Calculated properties

Mg3Te2I2 in No. 164 | r²SCAN+rVV10 with independent particles and HSE06's gap, at long wavelengths | static birefringence Δn (IPA) 0.035 | zero-frequency IPA refractive index n(0) 2.43
mercury indium sulfide in No. 82 | r²SCAN+rVV10 | density ρ 5.21 g/cc | decomposition energy ΔE_d (compound minus competing phases) 57 meV/atom | cohesive energy per atom 3.22 eV/atom [experiment: HgIn2S4 (spinel, Fd-3m): density = 5.79 g/cm³ (directly measured density)]
BaPbAl4O8 in No. 6 | a fit to the RPA's screening (on r²SCAN's bands) | inverse screening length 1.32 Å⁻¹
ZrPd2Be3 in No. 191 | r2SCAN meta-GGA | logarithmic moment ω_log of the Eliashberg spectral function at the r2SCAN level 18.2 meV | λ_L (clean limit, r2SCAN) 59 nm | intrinsic coherence length ξ_0 from r²SCAN 10 nm | superconducting gap variation over the Fermi surface (r2SCAN) 79 % | r2SCAN product λ⟨ω²⟩ of EPC constant and mean square phonon frequency 702 meV²
Zr5CuAlTe2 in No. 36 | r²SCAN+rVV10 | density ρ 6.92 g/cc | decomposition energy ΔE_d (compound minus competing phases) 49 meV/atom | cohesive energy per atom 5.39 eV/atom | DOS at the Fermi level 0.82 per eV per atom
sodium sulfite in No. 147 | HSE06+D3 | calculated band gap E_g 6.52 eV
ordered K0.5Na0.5Si in No. 142 | r2SCAN meta-GGA | density ρ 1.83 g/cc | decomposition energy ΔE_d (compound minus competing phases) 40 meV/atom | cohesive energy per atom 2.89 eV/atom
Hf5Al3N(21-31) slab in No. 193 | r2SCAN meta-GGA | surface energy γ 2.09 J/m2